Computed values

MACE-MPA-0 (machine-learned potential) run on AuCoS2 [P2/c] finished: average volume per atom = 16.9 Å³/atom
HSE06+D3 run on HfSHBr [R3m] finished: average volume per atom = 17.7 Å³/atom
rev-vdW-DF2 run on V8Se3S [I4mm] finished: average volume per atom = 15.4 Å³/atom
DFT-PBEsol run on V2ZnN [P63/mmc] finished: average volume per atom = 11.3 Å³/atom
PET-MAD-S 1.6+D3(BJ) (machine-learned potential) run on TeSe2 [C2/m] finished: average volume per atom = 28.4 Å³/atom
DFT-r2SCAN run on K2MnHgCl6 [P-1] (remark: not the ground state) finished: average volume per atom = 26.3 Å³/atom
DFT-r2SCAN run on monoclinic manganese rhodium selenide Mn₃Rh₂Se₈ [C2/m, monoclinic] (remark: not the ground state) finished: average volume per atom = 21.8 Å³/atom
SG4 run on monoclinic Cu₄CdHgSi₂O₈ [Pm, monoclinic] finished: average volume per atom = 11.8 Å³/atom